Simulation summary

MS0 run on GaAl6P6Sb (space group Cm), Hg substitutional on Al (site 4 of 6), 1/18 substitution (remark: doubtful: it includes the strain energy of another functional's geometry) finished: energy of substitution = 1.0 eV